First-principles data

When olivine-type lithium tetraiodozincate is calculated with r2SCAN+rVV10, the Pugh's ductility index (B/G) is 1.81, the longitudinal acoustic velocity is 2.69 km/s, the shear-wave speed cs is 1.52 km/s, the average elastic wave velocity vm is 1.69 km/s, the Debye temperature θD is 160 K and the κph,min is 0.32 W/mK.
We ran r²SCAN on mercuric molybdate [C2/c] and found that its electron effective mass along a direction 16° from [100] is 0.38 m_0, its me*[010] is 1.9 m_0 and its me* (16° from c*) is 2.7 m_0.
We ran r2SCAN+rVV10 shifted to the HSE06 gap on Rb6CaCl8 [R-3] and found that its refractive index extrapolated to infinite wavelength is 1.58, its high-frequency dielectric constant ε∞ is 2.51, its real part of the complex refractive index at 589 nm is 1.60, its optical birefringence (λ → ∞) is 0.003, its optical birefringence at 589 nm is 0.003 and its V-number is 50.
When Ti8PdZn3 [P4/mmm] is calculated with r²SCAN, the unscreened plasma frequency is 3.32 eV, the root-mean-square Fermi velocity is 2.88 ×10⁵ m/s, the ρλ is 14.1 ×10⁻¹⁶ Ω m², the smallest intraband plasma frequency is 2.14 eV, the largest intraband plasma frequency is 3.77 eV and the figure of merit ρλ along the optimal transport axis is 11.0 ×10⁻¹⁶ Ω m².
We ran r²SCAN on Zr2TiIn [C2/m] and found that its volume per atom is 21 Å³ per atom.
When SrZnGaAl2 [I4mm] is calculated with r²SCAN, the density of electronic states at εF is 0.23 per eV per atom.
We ran r2SCAN+rVV10 on CaLaAgTe3 [P21/m] and found that its mean Bader atomic volume of silver is 21.5 Å3, its mean Bader atomic volume of calcium is 15.6 Å3, its mean Bader atomic volume of lanthanum is 23.0 Å3 and its mean Bader atomic volume of tellurium is 44.1 Å3.
We ran r²SCAN on Ca2Ni3Al9 [C2/c] and found that its Ni–Al nearest-neighbor distance is 2.49 Å and its Ca–Al nearest-neighbor distance is 2.97 Å.